Calculated properties

the reaction Al(N(CH3)2)* + H* → Al* + HN(CH3)2* on Al-terminated NiAl(100); optB88-vdW//rev-vdW-DF2 (remark: this method puts whole depositions too far uphill); Δ$_{r}$E for separately adsorbed species 0.25 eV
antiferrodistortive SrTiO$_{3}$, Ni-on-Ti substitution, charge -1, spin 1/2, about C1 symmetry, nucleus: Ti with 6 O at 1.84 to 2.04 Å, 3.88 Å from the atom with the most spin, mean of 2 alike; r2SCAN on HSE06 geometries (remark: hardly checked against measurements for such a metal; some of the distortion may be the host's own; in a test radical the isotropic part was over 25% off the all-electron value); isotropic part of the ⁴⁷Ti hyperfine tensor -8.90 MHz; ⁴⁷Ti anisotropic hyperfine coupling b (A∥ = a + 2b) -1.12 MHz
reaction CuCl* + H* → Cu* + HCl* on Al/Cu-terminated η2-CuAl(001) (axes b < c < a); harmonic transition-state theory on RPBE//rev-vdW-DF2 (remark: only an estimate, as no saddle converged); log10(k$_{f}$/s⁻¹) at 200 °C, per site at unit coverages -5.5; log10(k$_{f}$/s⁻¹) at 300 °C, per site at unit coverages -2.1; log10(k$_{f}$/s⁻¹) at 400 °C, per site at unit coverages 0.4; log₁₀(k_−1/s⁻¹), reverse step, per site with θ = 1 for each reacting adsorbate, T = 300 °C 13.1
corundum (Al$_{2}$O$_{3}$), Ag-on-Al substitution, charge +1, spin 1/2, about C1 symmetry, nucleus: O with 3 Al at 1.83 to 1.94 Å and 1 Ag at 2.07 Å, 2.07 Å from the atom with the most spin; r2SCAN on HSE06 geometries; C$_{Q}$(¹⁷O) -3.89 MHz; local spin population from Voronoi analysis 0.221 electrons